an O vacancy near the interface of amorphous La2O3 on amorphous SiO2, 2.9 Å into the amorphous La2O3 from interface 2, at a site bonded to 4 La; TASK (remark: one site in one model; shallow levels aren't counted; includes a wider rearrangement of the stack; a lower structure may be missing); most stable defect charge state with the Fermi energy at the amorphous La2O3 valence-band edge 2 e; stable defect charge for the Fermi level at the bottom of the conduction band of amorphous La2O3 0.00 e